Computed values

We ran r2SCAN meta-GGA on zinc incorporated on the boron sublattice in calcite-type GaBO₃ [R3̄c] (substituted fraction x = 1/8) and found that its calculated largest gap near EF is 4.065 eV and its calculated HOMO-LUMO energy gap ΔEHL is 0.000 eV.
When chalcopyrite CuGaS2 [I-42d] is calculated with PBE+D3, the calculated largest gap near EF is 0.740 eV and the calculated HOMO-LUMO energy gap ΔEHL is 0.740 eV. Measurements on it find a band gap of 2.43 eV.